When the recoil ejection of OH from the surface of hydroxylated monoclinic HfO2(-111), with 2.3 terminal OH and 2.3 bridging OH per nm² (kick along the outward normal to the group OH as a whole, which has 2 O-Hf bonds to the surface and whose O lies 1.22 Å below the highest atom, 1.31 nm² cell at 0 K, one trajectory after a recoil of 8.009 eV) is calculated with r²SCAN molecular dynamics, the largest displacement of any substrate atom when the OH fragment breaks free of the surface is 0.60 Å. When the recoil ejection of MoS from the surface of clean Mo(100) surface after addition of 7.6 S/nm² (MoS with its shared ligands kicked outward normal to the surface, its Mo bonded to 9 surface Mo and 3 surface S atoms, its S atoms making 4 bonds to surface Mo, Mo 1.25 Å under the uppermost atom, 0.79 nm², 0 K, one run at 10.25 eV recoil) is calculated with r²SCAN molecular dynamics, the largest displacement of any substrate atom when the MoS fragment breaks free of the surface is 0.39 Å. When the recoil ejection of SiBr from the surface of initially bare Si(100), with buckled dimers (p(2×2)), then modified (added HBr: 0.8 per nm²) (kick along the outward normal to the group SiBr as a whole, which has 3 Si-Si bonds to the surface and whose Si lies 2.09 Å below the highest atom, 1.18 nm² cell at 0 K, one trajectory after a recoil of 17.86 eV) is calculated with r²SCAN molecular dynamics, the largest displacement of any substrate atom when the SiBr fragment breaks free of the surface is 1.39 Å. We ran r²SCAN molecular dynamics on the recoil ejection of NH3 from the surface of AlN(0001) surface with NH2 on 75 % of the outermost Al atoms and NH3 on the remaining 25 % (individual trajectory after a 2.618 eV surface-normal kick toward the vacuum on NH3 as a whole, linked to the slab by 1 N–Al bond, its N located 0.61 Å below the uppermost atom, 1.00 nm² cell at 0 K) (remark: may be off, as the trajectory didn't conserve energy well) and found that its largest displacement of any substrate atom when the NH3 fragment breaks free of the surface is 0.70 Å.